clean TiN(100) surface, surface Ti atom (bonded to 5 N, and to Al of the adsorbate; 0.1 Å below the adsorbate-free surface's top heavy atom) beside the adsorbed product of the step AlMe3 → AlMe2* + Me*, adsorbed at an areal density of 0.86/nm² by r2SCAN+rVV10 (remark: the program warned about the relaxation's electronic state; the product may have lower forms) => minimum Ti–N bond length 2.02 Å, longest Ti–N bond 2.24 Å, Ti–Al bond length to the adsorbate 2.69 Å